Simulation summary

With DD-RSH-CAM, we obtain for interstitial Ni in Pb2ZrTiO6 [R3m] (remark: a lower state may be missing; this method missed its lab check on levels) a ZPL for capture of a valence-band hole (initial charge state +1) of 3.47 eV, a d$_{FC}$ (hole capture, initial charge state +1) of 0.76 eV, an average phonon energy for hole capture in charge state +1 of 52 meV, a classical NMP hole-capture barrier (initial charge state +1) of 2.43 eV, a peak photon energy emitted if hole capture by the +1 charge state is radiative of 2.71 eV and a photoluminescence linewidth at 300 K for recombination of a valence-band hole with the defect in charge state +1 of 0.54 eV.
With B2GP-PLYP-D3(BJ)//ωB97X-D3(BJ), we obtain for the gas-phase dissociation Me2C=CH2 → CH3C(CH2)2 + H (parent molecule: isobutene) (remark: not checked against measurements) a 0 K bond dissociation energy of 3.71 eV.
Calculations on W3 cluster on Al(111) (energetically preferred flat adsorption geometry) with r2SCAN+rVV10 yield a smallest W-W separation within the cluster of 2.42 Å, a distance to the nearest surface Al atom of 2.59 Å, a cluster net charge from Bader analysis of -3.93 e, a cluster net spin magnetic moment from Hirshfeld analysis of 0.4 Bohr magnetons and a cluster/support interaction energy with the isolated cluster kept at its adsorbed geometry (positive for attraction) of 9.02 eV.
With rev-vdW-DF2, we obtain for adsorbed Al(Me-amd)(CH$_{3}$) on RhAl(110) with Al/Rh termination (Me-amd: N,N'-dimethylacetamidinate) (remark: this method missed its lab check) a formation energy ΔE$_{f}$ with respect to solid aluminum and gaseous CH$_{4}$, NH$_{3}$ and H$_{2}$ of 2.08 eV.
With RPBE//rev-vdW-DF2, we obtain for Mo(PF$_{3}$)$_{6}$/MoSi$_{2}$(10$\bar{1}$1) (hexagonal phase, Si termination) (remark: the same calculation in rev-vdW-DF2 missed its lab check) an adsorption energy E$_{ads}$ (negative = bound) of 0.35 eV and a formation energy ΔE$_{f}$ with respect to solid molybdenum and gaseous HF, PH$_{3}$ and H$_{2}$ of -7.59 eV.
Calculations on the bound P–vacancy pair, with the vacancy on the Ti site, in titanium disilicide [Fddd] (P coordinated by 7 Si and 4 Ti, one Si displaced from its own site onto the Ti sublattice, vacancy formation energy included, P referenced to P2 gas and removed Ti to elemental Ti) with RPBE on rescaled r2SCAN geometries (remark: not checked against measurements) yield an E$_{sol}$ (no ZPE) of 3.23 eV and a ΔE$_{sol}$ (with r2SCAN ZPE correction) of 3.26 eV.
With HSE06, we obtain for $\mathrm{H_{i}}$ in α-aluminum(III) oxide [R$\bar{3}$c] (defect charge of -1) a distance between H and its 2 nearest Al neighbours of 1.65 Å, a spring constant along the H–Al axis for each of the 2 nearest Al atoms of 4.7 eV/Å², a distance between H and its 6 nearest O neighbours of 2.12 Å and a spring constant along the H–O axis for each of the 6 nearest O atoms of 4.5 eV/Å².
Calculations on LaRh$_{3}$Ga$_{2}$ [P6/mmm] (relaxed using the r2SCAN functional) with PBEsol yield a ρλ along the a axis at constant λ of 23.0 ×10⁻¹⁶ Ω m², a c-axis ρ₀λ figure of merit in the constant-mean-free-path approximation of 5.79 ×10⁻¹⁶ Ω m² and a ρ×λ figure of merit (constant mean free path, from the isotropic average of the conductivity tensor) of 11.5 ×10⁻¹⁶ Ω m².
With harmonic transition-state theory on optB88-vdW//rev-vdW-DF2, we obtain for the dissociation of adsorbed NH into adsorbed H and N on Si-terminated Mo$_{5}$Si$_{3}$(110) (remark: the same calculation in rev-vdW-DF2 missed its lab check on barriers) a log10 of the forward rate coefficient in s⁻¹ at 200 °C of -2.2, a log10 of the forward rate coefficient in s⁻¹ at 300 °C of 0.5, a log10 of the forward rate coefficient in s⁻¹ at 400 °C of 2.4 and a lg(k$_{rev}$/s⁻¹) at 300 °C, site-normalised, unit coverages of 1.4.
Calculations on the reaction Mo(C6H6)* → Mo(cyclo[CCHCHCHCHCH])* + H* on Mo(321) with harmonic transition-state theory on rev-vdW-DF2 (remark: this method missed its lab check on barriers; the barrier may be far too high, as the path may not begin at the reactant's lowest pose) yield a log10 of the forward rate coefficient in s⁻¹ at 200 °C of 4.1, a log10 of the forward rate coefficient in s⁻¹ at 300 °C of 5.8, a log10 of the forward rate coefficient in s⁻¹ at 400 °C of 7.0 and a lg(k$_{rev}$/s⁻¹) at 300 °C, site-normalised, unit coverages of 1.6.
With r2SCAN, we obtain for $\mathrm{B_{i}}$ in wurtzite aluminium nitride [P6$_{3}$mc] (remark: the spin is unsure; a lower state may be missing) a no. of unpaired electrons for defect charge +3 of 0.0, a no. of unpaired electrons for defect charge +2 of 1, a no. of unpaired electrons for defect charge +1 of 0.0, a no. of unpaired electrons for defect charge 0 of 1, a no. of unpaired electrons for defect charge -1 of 2 and a no. of unpaired electrons for defect charge -2 of 1.
With r2SCAN, we obtain for an O atom (bonded to 1 In and 2 Ga; 3.61 Å from the defect) at an O vacancy holding one H (charge +1; as H on metal; the missing O was bonded to 2 In and 1 Zn; nearest metals In at 2.0 Å, In at 2.1 Å, Zn at 2.2 Å, Zn at 3.1 Å and Ga at 3.2 Å) in low-density amorphous InGaZnO$_{4}$ (5.24 g/cm³) (remark: not checked against measurements; a learned potential made the glass; without the cell's charged background, about 0.2 eV higher per unit of positive charge; with the core hole its sign may differ) an initial-state chemical shift of the O 1s binding energy from its mean in the defect-free film of 0.10 eV and a defect-induced initial-state shift in the O 1s binding energy of the same atom of 0.03 eV.